{"formula": "AsCaCu₄Sb", "sg": "#65", "xc": "MS0", "density of states within about 0.4 eV of the Fermi level [states/eV per atom]": 0.241}